Computed values

According to PBEsol, Ir2CoScB2 (Cccm, #66) (+2% biaxial strain in the (010) plane) has a lowest zone-center optical phonon frequency (negative if imaginary) of -81.16 1/cm.
According to HSE06+D3(BJ), ZrPtSe2Te2 (P3m1) has an average DOS within approximately ±0.2 eV of the Fermi level of 0.162 states/eV per atom, a G_Hill of 38.65 GPa, a polycrystalline Young's modulus (Hill) of 93.77 GPa, an elastic stiffness constant C11 of 139.8 GPa, an elastic stiffness constant C12 of 37.14 GPa and an elastic stiffness constant C13 of 25.38 GPa.